DFT results

[DFT (PBEsol)] Ca4Mg [P-421c], (110) surface, 19.9 Å thick: E_surf = 0.47 J/m2
[LAK] Ge3Si [Pmm2], In substituting for Ge (next to 4 Ge), 1 in 24: computed largest gap near EF = 0.332 eV, computed gap between the highest occupied and lowest unoccupied levels = 0.000 eV
[HSE06 hybrid DFT] ZrTi2AgN [P4/mmm]: density of states within about 0.4 eV of the Fermi energy = 0.508 states/eV per atom, Voigt–Reuss–Hill shear modulus = 100.8 GPa, polycrystalline Young's modulus (Hill) = 253.4 GPa, elastic stiffness coefficient c11 = 324.5 GPa, elastic stiffness coefficient c12 = 113.3 GPa, elastic stiffness coefficient c13 = 82.13 GPa
[r2SCAN+rVV10] CsHg2GaTe4 [I222], P-for-Te substitution (P_Te), site fraction 1/16: computed largest gap near EF = 0.698 eV, computed gap between the highest occupied and lowest unoccupied levels = 0.698 eV
[r2SCAN meta-GGA] NiCu [I41/amd], (001) surface, 12.2 Å film: density of states within about 0.2 eV of the Fermi energy = 1.013 states/eV per atom, near-EF spin polarization = -61.14 %, max. atomic spin moment ms = 0.696 μB
[MACE-MPA-0 (machine-learned potential)] Cr4AgZnS8 [I-4m2], neutral antisite Zn on the Cr sublattice (Zn_Cr), 28-atom cell, μi = μi(pure element): formation enthalpy = 1.11 eV
[HISS+SOC] Ti2TaNbAl10Hg2 [P4mm], pair arrangement: intermediate (remark: doubtful: it includes the strain energy of another functional's geometry): pair interaction energy E_int (negative values indicate attraction) = -0.605 eV
[rVV10] TaSiTe [P4/nmm], neutral antisite Si on the Te sublattice (Si_Te), supercell of 24 atoms: density of states within about 0.4 eV of the Fermi energy = 0.458 states/eV per atom
[DFT-LDA] AgAl [Fmm2], Cu-for-Ag substitution (Cu_Ag) (site 2 of 4), site fraction 1/12: density of states within about 0.4 eV of the Fermi energy = 0.357 states/eV per atom
[r2SCAN+SOC] Ca4Au5In [P4/mmm], (110) surface, 7.6 Å thick (remark: doubtful: it includes the strain energy of another functional's geometry): E_surf = 0.65 J/m2
[r2SCAN meta-GGA] Co5Ga3 [Cmmm], Cd-for-Ga substitution (Cd_Ga) (8-fold site), site fraction 1/12: energy of substitution = 1.76 eV
[MACE-MPA-0 (machine-learned potential)] Sc2AlN3 [C2/m]: incompressibility = 222 GPa
[SOGGA] Zr8Bi [I4/mmm], (001) surface, 4.2 Å thick: computed Eg = 0.00 eV
[r2SCAN meta-GGA] Pd3Ag2Sn [P2/m], In substituting for Pd (next to 6 Ag, 4 Pd and 2 Sn), 1 in 12: lattice constant a = 4.798 Å, cell length b = 5.933 Å, unit-cell parameter c = 7.142 Å, average distance from the impurity site to the 12 nearest atoms = 2.912 Å, per-atom volume change ΔV/V0 = 1.758 %
[HSE06 hybrid DFT] SrFe2PAs [I4mm], Ga substituting for As, 1 in 5: energy of substitution = 1.41 eV
[HISS] La8P3NS3 [R-3m], Te-for-S substitution (Te_S), site fraction 1/6: density of states within about 0.4 eV of the Fermi energy = 0.511 states/eV per atom
[r2SCAN meta-GGA] YIrPtSi2 [P4/nmm], neutral antisite Pt on the Ir sublattice (Pt_Ir), supercell of 40 atoms: density of states within about 0.4 eV of the Fermi energy = 0.306 states/eV per atom
[rev-vdW-DF2] LaRuSi2 [P21/m] (remark: doubtful: it includes the strain energy of another functional's geometry): E_f = -0.76 eV atom⁻¹
[DFT (PBEsol)] PtZn3, slab model of the (100) surface, slab thickness of about 8 Å: lattice constant a = 3.724 Å, cell length b = 7.930 Å, avg. NN distance rNN = 2.591 Å, height difference Δz between the highest and lowest atoms = 5.711 Å
[HISS] Ca9In4N [P-1], neutral Ca self-interstitial (Ca_i), supercell of 28 atoms: density of states within about 0.4 eV of the Fermi energy = 0.552 states/eV per atom
[MACE-MPA-0 (machine-learned potential)] TiCo2NiSi2 [P21/m]: E_f = -0.66 eV atom⁻¹
[DFT (PBEsol)] CaPtAl2, slab model of the (11-20) surface, thickness: approx. 9 Å, indexing: ordered cell, substitution: In for outermost Al: computed Eg = 0.00 eV
[HSE06 hybrid DFT] TaFeSi [Pnma], (100) surface, 9.2 Å film: density of states within about 0.2 eV of the Fermi energy = 0.309 states/eV per atom, near-EF spin polarization = 9.59 %, max. atomic spin moment ms = 2.985 μB
[DFT-LDA] YZn2Ga2 [I4/mmm], (100) surface, 10.1 Å thick (remark: doubtful): density of states within about 0.2 eV of the Fermi energy = 0.538 states/eV per atom